| compound | case | functional | remark | core-level O 1s binding-energy shift (relative to the mean line inside the amorphous SiO2 without the defect) [eV] |
|---|---|---|---|---|
| SiO2/Si0.75Ge0.25(001) system with the in-plane lattice parameter fixed to that of Si | O atom (bonded to 2 Si at 1.61 to 1.67 Å with an angle of 131°; 3.1 Å from the defect's centre; 1.5 Å into the amorphous SiO2 from the interface) at a Si dangling bond (backed by two Si and one Ge, a centre of the Pb family) (charge -1; 0.7 Å into the Si0.75Ge0.25 from the interface) in a stack | r²SCAN ΔSCF on HSE06 geometries | atoms' shifts narrowly missed their lab check; one small model of the interface; the alloy is an ordered stand-in | -1.50 |